{"formula": "Sc-Hf-Zn compound ScHfZn2", "sg": "P4/mmm", "case": "(110) facet, 6.9 Å thin film", "xc": "SevenNet-l3i5 (machine-learned potential)", "surface energy σ [J/m^2]": 1.03}
{"formula": "Ti-Mo compound TiMo3", "sg": "Cmmm", "case": "(010) facet, 11.2 Å thin film", "xc": "GGA-PBEsol", "surface energy σ [J/m^2]": 2.83}
{"formula": "FrNa2P", "sg": "Pmmn", "case": "(100) surface, 5.0 Å film", "xc": "PET-MAD-S 1.6 (machine-learned potential)", "surface energy σ [J/m^2]": 0.27}
{"formula": "Nb-Ni compound Nb5Ni", "sg": "Cmmm", "case": "(100) facet, 9.1 Å thin film", "xc": "GGA-PBEsol", "surface energy σ [J/m^2]": 2.35}
{"formula": "sodium bismuth oxide (Na3BiO4)", "sg": "P2/c", "case": "(010) facet, 13.4 Å thin film", "xc": "SevenNet-0 (machine-learned potential)", "surface energy σ [J/m^2]": 0.55}
{"formula": "Rh3Sn4", "sg": "C2/m", "case": "(100) surface, 18.8 Å film", "xc": "r²SCAN+rVV10", "remark": "doubtful: it includes the strain energy of another functional's geometry", "surface energy σ [J/m^2]": 1.79}
{"formula": "Co3Zn", "sg": "R-3m", "case": "(10-10) surface, 6.5 Å film", "xc": "HSE", "remark": "doubtful: it includes the strain energy of another functional's geometry", "surface energy σ [J/m^2]": 1.67}
{"formula": "Au2Ag", "sg": "Pnma", "case": "(100) surface, 8.7 Å film", "xc": "GGA-PBEsol", "surface energy σ [J/m^2]": 1.26}
{"formula": "Ti-W compound TiW", "sg": "Cmme", "case": "(110) facet, 7.7 Å thin film", "xc": "EAM (force field)", "surface energy σ [J/m^2]": 2.16}
{"formula": "InGa4NAs4", "sg": "R3m", "case": "(11-20) facet, 7.8 Å thin film", "xc": "LDA", "remark": "doubtful: it includes the strain energy of another functional's geometry", "surface energy σ [J/m^2]": 0.74}
{"formula": "Nb-Ru-Cu compound Nb3Ru4Cu", "sg": "I4/mmm", "case": "(100) facet, 11.0 Å thin film", "xc": "r²SCAN", "surface energy σ [J/m^2]": 2.49}
{"formula": "barium silver antimonide (BaAg2Sb2)", "sg": "P4/nmm", "case": "(110) facet, 4.8 Å thin film", "xc": "optB88-vdW", "remark": "doubtful: it includes the strain energy of another functional's geometry", "surface energy σ [J/m^2]": 0.63}
{"formula": "Ag-Zn-In compound Ag3Zn3In", "sg": "P6_3/m", "case": "(0001) facet, 9.3 Å thin film", "xc": "HSE", "remark": "doubtful: it includes the strain energy of another functional's geometry", "surface energy σ [J/m^2]": 0.70}
{"formula": "BaSn2O3", "sg": "Imma", "case": "(001) surface, 15.4 Å film", "xc": "r²SCAN", "surface energy σ [J/m^2]": 0.27}
{"formula": "ytterbium ruthenium silicide (YbRu2Si2)", "sg": "I4/mmm", "case": "(100) facet, 4.1 Å thin film", "xc": "HSEsol", "remark": "doubtful: it includes the strain energy of another functional's geometry", "surface energy σ [J/m^2]": 2.34}
{"formula": "Mg-Fe-Rh compound MgFe4Rh5", "sg": "P4/mmm", "case": "(110) facet, 6.3 Å thin film", "xc": "LDA", "remark": "doubtful: it includes the strain energy of another functional's geometry", "surface energy σ [J/m^2]": 2.50}
{"formula": "copper sulfide (CuS2)", "sg": "R-3m", "case": "(11-20) facet, 12.7 Å thin film", "xc": "HISS", "remark": "doubtful: it includes the strain energy of another functional's geometry", "surface energy σ [J/m^2]": 0.42}
{"formula": "Fe-Al compound Fe4Al3", "sg": "I4/mmm", "case": "(001) facet, 9.8 Å thin film", "xc": "r²SCAN", "surface energy σ [J/m^2]": 1.19}
{"formula": "lanthanum tungsten molybdenum carbide (La2WMoC3)", "sg": "Cm", "case": "(010) facet, 5.1 Å thin film", "xc": "rev-vdW-DF2", "remark": "doubtful: it includes the strain energy of another functional's geometry", "surface energy σ [J/m^2]": 1.83}
{"formula": "cesium cadmium thallium chloride (CsCdTlCl6)", "sg": "P312", "case": "(11-20) facet, 6.8 Å thin film", "xc": "MACE-MPA-0 (machine-learned potential)", "surface energy σ [J/m^2]": 0.07}
{"formula": "MgTi2Pt2", "sg": "P4/mbm", "case": "(100) surface, 11.3 Å film", "xc": "PET-OMAD-S (machine-learned potential)", "surface energy σ [J/m^2]": 2.10}
{"formula": "ZrTi3N2", "sg": "Amm2", "case": "(010) surface, 10.4 Å film", "xc": "MACE-MPA-0 (machine-learned potential)", "surface energy σ [J/m^2]": 1.99}
{"formula": "Ti-V-Mn compound Ti2V2Mn", "sg": "I4/mmm", "case": "(110) facet, 4.3 Å thin film", "xc": "GGA-PBEsol", "surface energy σ [J/m^2]": 2.44}
{"formula": "Pd-Ni-Cu compound PdNi4Cu4", "sg": "I4/mmm", "case": "(110) facet, 10.7 Å thin film", "xc": "GGA-PBEsol", "surface energy σ [J/m^2]": 2.48}
{"formula": "V-Mo compound V2Mo13", "sg": "P-1", "case": "(010) facet, 12.7 Å thin film", "xc": "PET-OMAD-S (machine-learned potential)", "surface energy σ [J/m^2]": 3.19}
{"formula": "SrCa5Se6", "sg": "C2/m", "case": "(010) surface, 6.3 Å film", "xc": "HISS", "remark": "doubtful: it includes the strain energy of another functional's geometry", "surface energy σ [J/m^2]": 0.96}
{"formula": "rubidium mercury bromide (RbHgBr3)", "sg": "C2/m", "case": "(001) facet, 10.2 Å thin film", "xc": "r²SCAN", "surface energy σ [J/m^2]": 0.09}
{"formula": "silver tin selenide (Ag4SnSe5)", "sg": "I4/m", "case": "(001) facet, 5.5 Å thin film", "xc": "MACE-MPA-0 (machine-learned potential)", "surface energy σ [J/m^2]": 0.23}
{"formula": "Cs2Po5", "sg": "C2/m", "case": "(001) surface, 10.6 Å film", "xc": "HSE", "remark": "doubtful: it includes the strain energy of another functional's geometry", "surface energy σ [J/m^2]": 0.13}
{"formula": "zirconium copper telluride (Zr6CuTe2)", "sg": "P-62m", "case": "(10-10) facet, 13.1 Å thin film", "xc": "optB88-vdW", "remark": "doubtful: it includes the strain energy of another functional's geometry", "surface energy σ [J/m^2]": 1.33}
{"formula": "gold tin antimonide (Au2SnSb)", "sg": "R3m", "case": "(11-20) facet, 4.1 Å thin film", "xc": "vdW-DF-cx", "remark": "doubtful: it includes the strain energy of another functional's geometry", "surface energy σ [J/m^2]": 0.76}
{"formula": "Ca2CrN3", "sg": "P-1", "case": "(100) surface, 4.7 Å film", "xc": "r²SCAN", "surface energy σ [J/m^2]": 0.98}